Calculated properties

hydroxylated α-cristobalite SiO2(101) (single silanols, 4.9 OH/nm²), band of the rock of CH3 bonded to C (mixed with the C-C stretch of CH2 bonded to C and Si; wag of CH2 bonded to C and Si; one mode per cell) at the reacting site after the step O-H* + Si(nPr)Cl3 → O-Si(nPr)Cl2* + HCl, cell covering 1.6 square nanometres
functional: rev-vdW-DF2
remark: such values missed their lab check in r2SCAN+rVV10; the product may have lower forms
harmonic wavenumber: 1051 cm-1

uncovered (0001) face of ruthenium, band of the bend of CH bonded to two C, Pt and Ru (mixed with the C-C stretch of CH bonded to two C, Pt and Ru; the 5th highest in wavenumber of 8 such; 2 modes per cell) at the reacting site after the step Pt(MeCp)Me3 → C9H15Pt* + H* (Pt(MeCp)Me3 dissociates at a C-H bond of the ring's methyl), cell covering 1.0 square nanometres
functional: rev-vdW-DF2
remark: such values missed their lab check in r2SCAN+rVV10; the product may have lower forms
harmonic wavenumber (intensity-weighted mean): 994 cm-1

β-Si3N4(0001) (NH2: 6.0 nm⁻², NH: 6.0 nm⁻²), gain peak (mostly the bend of NH bonded to two Si; the higher in wavenumber of 2 such) in the infrared difference spectrum (after less before, reacting groups only, field normal to the surface, 20 cm-1 line width) of the step N-H* + SiCl4 → N-SiCl3* + HCl, cell covering 1.5 square nanometres
functional: r2SCAN+rVV10
remark: such values missed their lab check in r2SCAN+rVV10; the product may have lower forms
harmonic wavenumber: 1289 cm-1

otherwise H-covered Si(110), band of the rock of CH3 bonded to Si (mixed with the rock of CH3 bonded to Ga; 2 modes per cell) at the reacting site after the step Ga(CH3)3(g) → Ga(CH3)2* + CH3* (at two bonded surface atoms (bare Si and bare Si)), 1.3 nm² cell
functional: rev-vdW-DF2
remark: the product may have lower forms
harmonic wavenumber (intensity-weighted mean): 763 cm-1

ferroelectric orthorhombic HfO2, hydrogen–zirconium complex (H(i)–Zr(Hf)), charge +1, C1 symmetry, local vibrational mode: the highest of 3, mainly a stretch of O-H
functional: HSE06 at r2SCAN's lattice
harmonic wavenumber: 3642 cm-1

alpha-Al2O3 (space group R-3c), beryllium substituting for aluminum (Be(Al)), charge 0, C1 but nearly C3 symmetry, local vibrational mode: the only one
functional: HSE06 at r2SCAN's lattice
remark: its lab check passed, but had no case like this; may lie within the host's longitudinal optical band
harmonic wavenumber: 922 cm-1

(2×1)-reconstructed Ge(100) surface with each dimer atom capped by a single H, band of the C-C stretch of CH3 bonded to C (mixed with the rock of CH3 bonded to C; the higher in wavenumber of 2 such; one mode per cell) at the reacting site after the step Ge-H* + Hf(NEtMe)4 → Ge-Hf(NEtMe)3* + HNEtMe, cell covering 1.3 square nanometres
functional: rev-vdW-DF2
remark: the product may have lower forms
harmonic wavenumber: 1043 cm-1

bare AlN(10-10), band of the antisymmetric Al-N stretch of N bonded to three Al and Si (mixed with the skeletal bend at Al bonded to four N; the higher in wavenumber of 2 such; 2 modes per cell) at the reacting site after the step SiMe3(NMe2) → SiMe3* + NMe2*, 0.9 nm² cell
functional: rev-vdW-DF2
remark: the product may have lower forms
harmonic wavenumber (intensity-weighted mean): 640 cm-1

GaN, beryllium–indium complex (Be(i)–In(Ga)), charge +2, Cs symmetry, local vibrational mode: the highest of 5, mainly a stretch of N-Be
functional: PBEsol at r2SCAN's lattice
harmonic wavenumber: 884 cm-1

uncovered (111) face of iridium, band of the rock of CH3 bonded to Ga (mixed with the rock of CH3 bonded to Ir; the highest in wavenumber of 3 such; one mode per cell) at the reacting site after the step GaMe3 → GaMe2* + Me*, cell covering 1.0 square nanometres
functional: rev-vdW-DF2
remark: such values missed their lab check in r2SCAN+rVV10; the product may have lower forms
harmonic wavenumber: 750 cm-1